Calculated properties

We ran HLE16 on CuPt-ordered Ga0.5Al0.5As in No. 160 (-1.5% isotropic strain within the (0001) plane) and found that its computed E_gap is 1.37 eV.
We ran PBEsol+DMFT on PbNi2Sn2O7 in No. 139 (lattice fixed to that of BaNi2Sn2O7) and found that its computed E_gap is 2.35 eV.
When CaIrSn in No. 129 is calculated with r2SCAN, the computed E_gap is 0.00 eV.
We ran HISS on HfZr2Ni in No. 123 and found that its computed E_gap is 0.00 eV.
When BaSrAl4S4Se4 in No. 21 (pressurized to 4 GPa) is calculated with GLLB-SC, the computed E_gap is 5.77 eV.
We ran HISS on MgMnPd4Au2N2 in No. 139 (remark: not the ground state) and found that its computed E_gap is 0.00 eV.
When AgAuN4Te2 in No. 2 is calculated with PBEsol, the computed E_gap is 0.42 eV.
We ran GW (G0W0@r2SCAN) on Cs2Zn2AsP in No. 12 and found that its computed E_gap is 1.19 eV.
When V4RhAu3 in No. 139 (lattice fixed to that of Ta4RhAu3) is calculated with HSE06, the computed E_gap is 0.00 eV.
We ran HSE06 on BaSrLa4Ca2O10 in I422 and found that its computed E_gap is 4.48 eV.
When NaKSeS in No. 156 is calculated with HSE06, the computed E_gap is 1.53 eV.
When H4PF in No. 215 is calculated with r2SCAN, the computed E_gap is 5.60 eV.